With LAK on r2SCAN geometries, we obtain for an O atom (bonded to 2 Ga and 1 Zn at 1.83 to 1.94 Å) in InGaZnO4 (amorphous, low density, 5.53 g/cm³) (quenched, defect-free, sample ID 1) (remark: such values missed their lab check; a learned potential made the glass) a quadrupole coupling C_Q of ¹⁷O of 4.59 MHz.